| Formula | Space group | Method | Remark | Directionally averaged hole effective mass (harmonic mean) [mₑ] |
|---|---|---|---|---|
| monoclinic YScSi2O7 | C2 | LDA | doubtful | 2.365 |
| orthorhombic ordered In0.6Ga0.4P0.6As0.4 | Imm2 | LDA | - | 0.079 |